Formula, Case, Functional, Result
second transition state in the aqueous cleavage of the Si-F bond of Si(SiH3)3-F (a cluster model of silicon after a halogen's etch) by water, "4 further explicit waters, in pure water, associative path; at this point: H transfer", B3LYP-D4/C-PCM, Si–F distance to the leaving group 1.819 Å; imaginary frequency magnitude 593 cm⁻¹
metathesis reaction RuH2(O)F2 + SiH4 → RuH3(O)F + SiH3F in the gas phase, -, ωB97X-D3(BJ), "Si-F distance (new bond, second product) 1.61 Å; MBO of the newly formed Si–F bond in product 2 1.06; net charge on Si in the second product from Hirshfeld population analysis 0.43 e"